First-principles data

Formula, Space group, System, Functional, Density of states within about 0.2 eV of the Fermi level [states/eV per atom]
TiAl, Pmma, "(010) slab, 17.4 Å film", r2SCAN+D3(BJ)-ATM, 0.965